Crystal, Case, Method, Nearest-neighbor K-Se distance (charge state +1) [Å]
2H-WSe2, K at an interstitial site (K_i), r2SCAN+rVV10, 2.75